DFT results

| Compound | Symmetry | Case | Functional | Result | lab value |
|---|---|---|---|---|---|
| Tl3AsSe3 | R3m | (0001) surface | r2SCAN+rVV10 | surface energy 0.28 J/m2 | - |
| Ti₂Sb₂O | I4/mmm, No. 139 | - | r2SCAN meta-GGA | formation energy -1.20 eV/atom | - |
| PtTe₂ | Pnnm, No. 58 | - | r2SCAN meta-GGA | magnetic moment 0.00 μB/atom | - |
| Ag₂ThF₆ | P-62m, No. 189 | - | r2SCAN+rVV10 | formation energy -3.03 eV/atom | - |
| PbHf₆O₁₃ | P-1, No. 2 | - | HSE06 hybrid DFT | calculated least direct gap 3.97 eV | - |
| LiZn6Mo16TcO56 | P1 | - | r2SCAN meta-GGA | formation energy -1.97 eV/atom | - |
| CuCr₂O₄ | I4₁/amd, No. 141 | - | r2SCAN+U | density 5.39 g/cm³; energy above competing phases 5 meV/atom | density = 5.4 g/cm³ (tetragonal, 298 K) |
| Ba2RhGa | R3m | (0001) surface | RPBE | adsorption energy of H by RPBE -0.35 eV; adsorption energy of CH3 by RPBE 0.46 eV; adsorption energy of H less that of CH3 by RPBE -0.81 eV | - |
| ScCuGaGe₂₄Si₃₂P₅ | P1, No. 1 | spin-paired calculation | r2SCAN meta-GGA | formation energy 0.00 eV/atom | - |
| Na2Ti4O9 | C2/m | - | r2SCAN meta-GGA | bulk modulus 127 GPa | - |
| Ni₂GeAs(10-11) surface | P-6m2, No. 187 | slab: large | r2SCAN meta-GGA | adsorption energy of H by r2SCAN -0.20 eV; adsorption energy of O by r2SCAN 0.68 eV; adsorption energy of H less that of O by r2SCAN -0.88 eV | - |
| Na3Cu26 | P4/mmm | - | r2SCAN+rVV10, for its lowest face | surface energy 0.29 J/m²; work function 2.80 eV | - |
| Ba₂Ir₃O₁₀ | C2/m, No. 12 | - | r2SCAN meta-GGA | density 8.59 g/cm³; energy above competing phases 28 meV/atom; cohesive energy 5.08 eV/atom; states at Fermi level 0.17 per eV per atom | - |
| Cs₃Ba₂TaO₆ | C2/m, No. 12 | - | r2SCAN+rVV10 | bulk modulus 69 GPa | - |
| AgCuInGaSe₄ | I-4, No. 82 | - | r2SCAN+rVV10 | density 5.73 g/cm³; cohesive energy 3.50 eV/atom | - |
| SrPd₂As₂(100) surface | P4/nmm, No. 129 | - | r2SCAN meta-GGA | surface energy 0.77 J/m2 | - |
| RbNaGe₂O₅(001) surface | P2₁, No. 4 | - | r2SCAN meta-GGA | surface energy 0.34 J/m2 | - |
| NaTa3N4 | P63/mmc | - | r2SCAN meta-GGA | density 11.49 g/cm³; cohesive energy 6.57 eV/atom; states at Fermi level 0.499 per eV per atom | - |
| Hf3Au4Sn4 | I-42m | - | HSE06 hybrid DFT | calculated least direct gap 1.29 eV; calculated band gap with spin-orbit coupling 0.60 eV | - |
| ScCu₄P₂ | P4₂/mnm, No. 136 | - | r2SCAN meta-GGA | calculated band gap 0.00 eV | - |
| BaAg₂SiTe₄ | I222, No. 23 | - | HSE06 with spin-orbit coupling | excess of the least direct gap over the band gap by HSE06 with spin-orbit coupling 0.00 eV; narrowing of HSE06's band gap by spin-orbit coupling -0.03 eV | - |
| Ba7CaAl12GeO24 | R3m | - | r2SCAN meta-GGA | calculated band gap 1.08 eV | - |
| Ac3CuSiSe7 | P63 | - | r2SCAN+rVV10 | magnetic moment 0.00 μB/atom | - |
| CsCuWTe₄ | I-4, No. 82 | - | an optimally tuned hybrid with spin-orbit coupling | calculated band gap 1.16 eV | - |
| LaNb3O6 | P63/mcm | - | r2SCAN meta-GGA | mean surface energy of the equilibrium shape 1.74 J/m²; share of the equilibrium shape on its main form of face 38 %; flatness of the equilibrium shape 1.08; elongation of the equilibrium shape 1; sphericity of the equilibrium shape 0.94; formation energy of a 5 nm particle -2.802 eV per atom | - |
| RuTaO₄(100) surface | I4₁md, No. 109 | - | r2SCAN meta-GGA | surface energy 1.19 J/m2 | - |
| La₃Y₂Hf₅N₁₀ | R-3m, No. 166 | - | r2SCAN meta-GGA | magnetic moment 0.00 μB/atom | - |
| YCuAs₂(103) surface | P4/nmm, No. 129 | - | r2SCAN+rVV10 | work function 4.13 eV | - |
| CsZn₅GaS₇ | Pmn2₁, No. 31 | - | r2SCAN+rVV10 | mean surface energy of the equilibrium shape 0.41 J/m²; share of the equilibrium shape on its main form of face 57 %; flatness of the equilibrium shape 2.19 | - |
| Zr₂Ti₂WC₅ | C2/m, No. 12 | isolated Cu solute atom | r2SCAN meta-GGA | heat of solution of Cu 1.93 eV; heat of solution of Cu at saturation 1.93 eV; change of volume by one atom of Cu 9.6 Å³; excess of the heat at saturation over that from the element 0.00 eV | - |
| YBO₃ | R-3c, No. 167 | - | r2SCAN+rVV10 | formation energy -3.39 eV/atom | - |
| MgHgO₂ | R-3m, No. 166 | - | HSEsol | magnetic moment 0.00 μB/atom | - |